r²SCAN + transition-state theory run on amorphous indium gallium zinc oxide (In:Ga:Zn = 1:3:2 in atomic ratio) with interstitial hydrogen, sample #1, 168 atoms (remark: a learned potential made the glass; the activation energy is too high, to judge by measurements) finished: log10 of the diffusivity's Arrhenius prefactor in cm²/s (charge +1, 100 to 400 °C) = -1.5